Calculations on a neutral Zn vacancy (V<sub>Zn</sub>) in ZnSiO<sub>3</sub> (Imm2) (30 atoms/cell) with RPBE yield a net μ<sub>spin</sub> per cell of 2 μ_B and a maximum atom-resolved spin moment of 0.259 μ_B.
With PBEsol, we obtain for Al-site Mn (Mn<sub>Al</sub>) in AlTlS<sub>2</sub> (P6<sub>3</sub>/mmc) (1 of 8 replaced) (remark: doubtful: the moment doesn't fit the electron count, so bands are partly filled on this k-mesh) a net μ<sub>spin</sub> per cell of 3.807 μ_B and a maximum atom-resolved spin moment of 3.354 μ_B.